DFT results

compound & symmetry & case & method & remark & result \\
\hline
loss of one H atom from adsorbed CH$_{2}$C(OH)CHCO to the Ru(0001) surface, leaving CH$_{2}$C(O)CHCO* and H* & - & - & rev-vdW-DF2 & - & length of the breaking O-H bond in the transition state 1.32 angstrom; TS imaginary mode frequency with a frozen slab (absolute value) 1288 cm^-1; Q$_{ads}$^TS (Bader, net) -0.92 e; ZPE difference between transition state and initial state -0.18 eV \\
In-Ga-Zn oxide (amorphous, 4:2:3 metal atomic ratio) & - & Zn atom (neighbours O at 1.97, 1.98, 2.13 and 2.27 Å; nearest metal In at 3.04 Å; 2.03 Å from the defect) at an O vacancy (charge +1; the missing O was bonded to 3 In and 1 Zn; nearest metals Zn at 2.0 Å, In at 2.1 Å, In at 2.5 Å, In at 3.0 Å and Zn at 3.6 Å) & HSE06 on r2SCAN geometries & not checked against measurements; a learned potential made the glass; it may ionize in a larger cell; the isotropic part lacks core polarization; this form is never the stable one in HSE06 & isotropic ⁶⁷Zn hyperfine coupling constant 111 MHz; smallest-magnitude principal value of the ⁶⁷Zn hyperfine tensor 107 MHz; principal value of A(⁶⁷Zn) with the second-largest magnitude 108 MHz; zinc-67 principal hyperfine parameter A of largest magnitude 116 MHz \\
aluminum nitride & P6$_{3}$mc, no. 186 & In replacing Al at a screw-type threading dislocation with a c-type Burgers vector, Burgers vector b = [0001], ξ ∥ [0001], most stable core structure found, defect spacing of 10.0 Å along the dislocation line & r2SCAN & not checked against measurements & Fermi level above the bulk VBM at which the defect at the core changes between charge states 0 and -1 3.02 eV; Fermi level above the bulk VBM at which the defect at the core changes between charge states -1 and -2 3.07 eV \\
NH$_{2}$/OH/NH-terminated amorphous Si$_{2}$N$_{2}$O (1.7, 3.4 and 3.4 groups/nm², respectively) & - & reaction Ru(tmm)(CO)3 → Ru(tmm)(CO)2* + CO (Ru(tmm)(CO)3 = tricarbonyl(trimethylenemethane)ruthenium) at a full inhibitor layer of (dimethylamino)trimethylsilane (bound by SiMe3(NMe2) + H* → SiC3H9* + C2H7N; 2.5 per nm²), A = 1.18 nm², P = 10 Pa & transition-state theory on optB88-vdW//r2SCAN+rVV10 & not checked against measurements; a spectator ligand has slipped on or left its metal; from a constrained structure, not a true saddle; its edge-sharing tetrahedra may be unusually reactive; one patch of a glass that a learned potential made; the slab has a lower form; with estimated vibrations & Arrhenius activation energy of the reaction from the adsorbed state at 250 °C 2.65 eV; log10 of the forward rate constant from the adsorbed state (s⁻¹) at 250 °C -11.8; log10 of the reverse rate constant in s⁻¹ at 250 °C 11.2; log10 γ (γ = reaction probability per collision) at 250 °C -24.7 \\
bare (0001) face of alpha-phase Al$_{2}$O$_{3}$ & - & etch step (*F)2(*O)3AlF → the surface without it + AlF3(g) (AlF3 leaving; once the site has reacted with 3 HF), surface area of 1.37 nm² per cell & RPBE//r2SCAN+rVV10 & not checked against measurements; it's only for a move to another site; the saddle may be that of another motion & activation barrier 3.53 eV \\
hydroxylated m-HfO$_{2}$($\bar{1}$11), OH_t = 2.3 nm⁻² and OH_br = 2.3 nm⁻² (t = terminal, br = bridging) & - & reaction O-Hf(NMe2)3* → O-Hf(NMe2)(NMeCH2)* + HNMe2 (hydrogen transfer between ligands; following O-H* + Hf(NMe2)4 → O-Hf(NMe2)3* + HNMe2; the grafted Hf is bonded to two O of the surface), A = 1.31 nm² per surface cell & r2SCAN+rVV10 & - & transition-state interatomic distance of the H–N bond made in the reaction 1.34 angstrom; transition-state interatomic distance of the Hf–C bond made in the reaction 2.35 angstrom; TS bond length of the C–H bond that is cleaved 1.52 angstrom; TS bond length of the Hf–N bond that is cleaved 2.25 angstrom; lower bound on the imaginary vibrational wavenumber of the transition state 1351 cm^-1 \\
cobalt aluminide & Pm$\bar{3}$m, no. 221 & unsupported 0.73-nm-thick nanosheet with (111) faces, made, 9 atomic layers, Al-terminated on both sides, T = 300 K, transport along [1$\bar{2}$1] & RPBE on rescaled PBEsol geometries & not checked against measurements & conductance per unit width in the ballistic limit (Fermi energy shifted by -0.2 eV) 7.92 G₀/nm; conductance per unit width in the ballistic limit (Fermi energy shifted by -0.1 eV) 7.78 G₀/nm; conductance per unit width in the ballistic limit (Fermi energy shifted by +0.1 eV) 6.26 G₀/nm; conductance per unit width in the ballistic limit (Fermi energy shifted by +0.2 eV) 5.83 G₀/nm \\
Ir(111)-(2×2) with 0.25 ML of O in fcc sites & - & F atom (bonded to Ir of the surface; one of 2 alike) of reacted XeF2 (split into Xe (on Ir) and 2 × F (on Ir)), surface concentration Γ = 0.98 nm⁻² & PBEsol ΔSCF on r2SCAN+rVV10 geometries & not checked against measurements; other products may be lower & F 1s binding energy shift relative to F bonded to Xe in gas-phase XeF$_{2}$ (work function of the adsorbate-free surface added) -3.69 eV \\
amorphous SiO$_{2}$ with 1.4 free OH per nm² & - & top Si atom (originally bonded to 4 O) carrying 1 CF3COO (the surface has 1 H on its O atoms), surface area of 1.45 nm² per cell & r2SCAN+rVV10 & one patch of a glass that a learned potential made; the site is in a strained three-membered ring; the surface is metastable, as it has a lower form & Bader net atomic charge (NAC) of Si 3.35 e; Q$_{Bader}$(ligands, total) -0.87 e; outward atomic displacement of Si -0.31 angstrom; minimum Si-surface bond length 1.59 angstrom; N$_{b}$(Si–surface), remaining 2 \\
gaseous RuCl2(OH) & - & name: dichloro(hydroxo)ruthenium & PBE0-D3(BJ)//ωB97X-D3(BJ) & not checked against measurements; a ground state's spin is unsure & vertical IE 9.42 eV; IE_ad 9.09 eV; vertical electron affinity 2.43 eV; adiabatic electron affinity 2.85 eV \\
reaction 3/2 [Al(N(CH3)2)3]2(g) + Ni(CH2CHCH2)2(g) + 5/2 H2(g) → NiAl(s) + 2 Al(CH2CHCH2)(N(CH3)2)2(g) + 5 HN(CH3)2(g) & - & - & ωB97M(2) with measured sublimation enthalpies and rev-vdW-DF2's formation energy of the solid & the same calculation in ωB97M-V missed its lab check & ΔH$_{rxn}$(298 K) 3.87 eV \\
dissociation of adsorbed CHNH into adsorbed HCN and H on the Al/Sc-terminated Al$_{3}$Sc(111) surface & - & - & harmonic transition-state theory on RPBE//rev-vdW-DF2 & - & log10 k$_{f}$(200 °C) in s⁻¹ 1.9; log10 k$_{f}$(300 °C) in s⁻¹ 3.9; log10 k$_{f}$(400 °C) in s⁻¹ 5.3; log10 of the reverse rate constant in s⁻¹ at 300 °C, per site at unit coverages 5.4 \\
the gas-phase ligand exchange TaI5 + Al(C2H5)3 → Ta(C2H5)I4 + Al(C2H5)2I & - & - & transition-state theory with Eckart tunneling on r2SCAN-D4//ωB97X-D3(BJ) & not checked against measurements; overstated, as the saddle lies below the reactants & decadic logarithm of the reaction rate constant in cm³ per molecule per second at 100 °C in the high-pressure limit -14.1; decadic logarithm of the reaction rate constant in cm³ per molecule per second at 200 °C in the high-pressure limit -14.6; decadic logarithm of the reaction rate constant in cm³ per molecule per second at 300 °C in the high-pressure limit -14.9; decadic logarithm of the reaction rate constant in cm³ per molecule per second at 400 °C in the high-pressure limit -15.1 \\
neutral Pd atom interacting with a neutral Sn atom in vacuum & - & lowest-lying electronic state obtained & scalar-relativistic r2SCAN & - & HOMO energy at 1.4 Å -4.22 eV; HOMO energy at 1.5 Å -4.02 eV; HOMO energy at 1.6 Å -4.16 eV; HOMO energy at 1.8 Å -4.35 eV; HOMO energy at 2 Å -4.41 eV; HOMO energy at 2.2 Å -4.40 eV \\
Cl⁻ coordination to aqueous [CdCl$_{2}$(H$_{2}$O)$_{4}$] forming [CdCl$_{3}$(H$_{2}$O)$_{3}$]⁻ with loss of H$_{2}$O & - & - & ωB97M-V/SMD//B3LYP-D4 with 12 explicit outer waters & this method missed its lab check; the method's mean absolute error on like measurements is 1.8 log units & lg K for complex formation at 25 °C 1.3; Δ$_{r}$G⦵(25 °C) -7.3 kJ/mol \\
gas-phase reaction NHNH → H2 + N2 & - & - & ωB97M-V//PBE0-D3(BJ) & not checked against measurements & ΔH$_{r}$(T = 298 K) -189.1 kJ/mol \\